Q: What does PBEsol on HSE06 geometries give for a lutetium atom occupying a hafnium lattice site paired with a tin atom occupying a hafnium lattice site in monoclinic hafnium oxide (charge 0, spin 1/2, about C1 symmetry, nucleus: O with 3 Hf at 2.05 to 2.13 Å, 2.76 Å from the atom with the most spin) (remark: the sign means little, as η is near 1)?
A: The quadrupole coupling eQVzz/h of ¹⁷O is -0.43 MHz.

Task: estimate the r2SCAN on HSE06 geometries result for Tc on Al's site in α-Al2O3 (R-3c) (charge +3, spin 1/2, about C1 symmetry, nucleus: O with 3 Al at 1.91 to 2.12 Å and 1 Tc at 1.95 Å, 1.95 Å from the atom with the most spin).
Answer: quadrupole coupling eQVzz/h of ¹⁷O -2.66 MHz and net spin on the atom (in its Voronoi cell) 0.025 electrons

Q: What does r2SCAN on HSE06 geometries give for a magnesium atom occupying a zirconium lattice site paired with a niobium atom occupying a zirconium lattice site in m-zirconia (charge -2, spin 1/2, about C1 symmetry, nucleus: O with 1 Nb at 2.01 Å and 2 Zr at 2.09 to 2.14 Å, 2.01 Å from the atom with the most spin) (remark: the sign means little, as η is near 1)?
A: The quadrupole coupling eQVzz/h of ¹⁷O is -1.32 MHz.